{"compound": "pristine Mo(110)", "system": "inhibitor layer of pinacolborane (bound by HBpin → BC6H12O2* + ½ H2), 1.54 nm² periodic slab model", "method": "RPBE//r2SCAN+rVV10", "remark": "r2SCAN+rVV10 missed its lab check on layers' densities and losses; its electronic state is in doubt; this form may be reached only by further steps", "reaction energy per additional molecule on increasing the coverage from 2.6 to 3.3 nm⁻² [eV]": 7.14}
{"compound": "α-Al₂O₃(0001) (hydroxylated, 15.3 μ-OH/nm²)", "system": "ordered monolayer of the aminosilane C12H29NSi (O-H* + R-SiMe2(NMe2) → O-SiMe2R* + HNMe2, R = octyl)", "method": "rev-vdW-DF2", "remark": "not checked against measurements; a small difference, which magnifies errors", "ΔE_rxn per additional molecule for a coverage change from 2.04 to 2.56 nm⁻² (exothermic if negative) [eV]": -0.8, "ΔE_rxn per additional molecule for a coverage change from 2.56 to 3.41 nm⁻² (exothermic if negative) [eV]": 2.6}
{"compound": "clean TiN(100) surface", "system": "inhibitor layer of methanethiol (bound by MeSH → CH3S* + ½ H2), 1.78 nm² periodic slab model", "method": "rev-vdW-DF2//r2SCAN+rVV10", "remark": "r2SCAN+rVV10 missed its lab check on layers' densities and losses; its electronic state is in doubt", "reaction energy per additional molecule on increasing the coverage from 0 to 0.6 nm⁻² [eV]": -1.16, "reaction energy per additional molecule on increasing the coverage from 0.6 to 1.1 nm⁻² [eV]": -1.17, "reaction energy per additional molecule on increasing the coverage from 1.1 to 2.2 nm⁻² [eV]": -1.09, "reaction energy per additional molecule on increasing the coverage from 2.2 to 2.8 nm⁻² [eV]": -1.26, "reaction energy per additional molecule on increasing the coverage from 2.8 to 3.4 nm⁻² [eV]": -1.19, "reaction energy per additional molecule on increasing the coverage from 3.4 to 3.9 nm⁻² [eV]": -1.15}
{"compound": "adsorbate-free monoclinic HfO₂(1̄11) surface", "system": "ordered monolayer of the amine C4H11N (R-NH2 → RNH2*, R = butyl)", "method": "rev-vdW-DF2", "remark": "not checked against measurements; a small difference, which magnifies errors", "ΔE_rxn per additional molecule for a coverage change from 2.29 to 4.58 nm⁻² (exothermic if negative) [eV]": -1.0}
{"compound": "SiO₂(101) (α-cristobalite, 4.9 single Si-OH/nm²)", "system": "ordered monolayer of the silanetriol C8H20O3Si (O-H* + R-Si(OH)3 → O-Si(OH)2R* + H2O, R = octyl)", "method": "BEEF-vdW on rev-vdW-DF2 geometries", "remark": "not checked against measurements; the silanes aren't cross-linked; a small difference, which magnifies errors", "ΔE_rxn per additional molecule for a coverage change from 2.45 to 4.90 nm⁻² (exothermic if negative) [eV]": -0.9}
{"compound": "clean copper (100) surface", "system": "ordered monolayer of the carboxylic acid C11H5F17O2 (R-COOH → RCOO* + ½ H2, R = 1H,1H,2H,2H-perfluorodecyl)", "method": "r2SCAN+rVV10 on rev-vdW-DF2 geometries", "remark": "not checked against measurements; a small difference, which magnifies errors", "ΔE_rxn per additional molecule for a coverage change from 2.25 to 2.63 nm⁻² (exothermic if negative) [eV]": -1.9, "ΔE_rxn per additional molecule for a coverage change from 2.63 to 3.16 nm⁻² (exothermic if negative) [eV]": -1.2}
{"compound": "adsorbate-free monoclinic WO₃(001) surface", "system": "ordered monolayer of the amine C8H19N (R-NH2 → RNH2*, R = octyl)", "method": "r2SCAN+rVV10 on rev-vdW-DF2 geometries", "remark": "not checked against measurements; a small difference, which magnifies errors", "ΔE_rxn per additional molecule for a coverage change from 1.84 to 3.69 nm⁻² (exothermic if negative) [eV]": -2.2}
{"compound": "pristine Ru(0001)", "system": "inhibitor layer of pivalic acid (bound by tBuCOOH → C5H9O2* + ½ H2), 1.57 nm² periodic slab model", "method": "r2SCAN+rVV10", "remark": "this method missed its lab check on layers' densities and losses", "reaction energy per additional molecule on increasing the coverage from 3.8 to 4.4 nm⁻² [eV]": -0.23}
{"compound": "clean tungsten (110) surface", "system": "ordered monolayer of the carboxylic acid C13H26O2 (R-COOH → RCOO* + ½ H2, R = dodecyl)", "method": "rev-vdW-DF2", "remark": "not checked against measurements; a small difference, which magnifies errors; at one density or more, a carboxylate has bent over, and binds through its carbon too; at one density or more, a packing with broken molecules is lower, so the layer may not last", "ΔE_rxn per additional molecule for a coverage change from 3.54 to 4.04 nm⁻² (exothermic if negative) [eV]": -1.9}
{"compound": "non-crystalline Si₃N₄ with 4.3 surface NH₂ and 4.3 surface NH per square nanometer", "system": "inhibitor layer of methanethiol (bound by MeSH + NH2* → CH3S* + NH3), 1.16 nm² periodic slab model", "method": "rev-vdW-DF2//r2SCAN+rVV10", "remark": "r2SCAN+rVV10 missed its lab check on layers' densities and losses; one patch of a glass that a learned potential made; the slab has a lower form; this layer may not form", "reaction energy per additional molecule on increasing the coverage from 0 to 0.9 nm⁻² [eV]": -0.24, "reaction energy per additional molecule on increasing the coverage from 0.9 to 1.7 nm⁻² [eV]": -0.19, "reaction energy per additional molecule on increasing the coverage from 1.7 to 2.6 nm⁻² [eV]": -0.12, "reaction energy per additional molecule on increasing the coverage from 2.6 to 3.4 nm⁻² [eV]": 0.00, "reaction energy per additional molecule on increasing the coverage from 3.4 to 4.3 nm⁻² [eV]": 0.45}
{"compound": "bare rutile TiO2(110)", "system": "ordered monolayer of the phosphonic acid C12H27O3P (R-PO(OH)2 → RPO3H* + H*, R = dodecyl, H* on a surface anion)", "method": "rev-vdW-DF2", "remark": "not checked against measurements; sensitive to the slab's thickness; a small difference, which magnifies errors; at one density or more, protons moved, so the layer isn't quite the equation's product", "ΔE_rxn per additional molecule for a coverage change from 2.61 to 3.49 nm⁻² (exothermic if negative) [eV]": -2.7}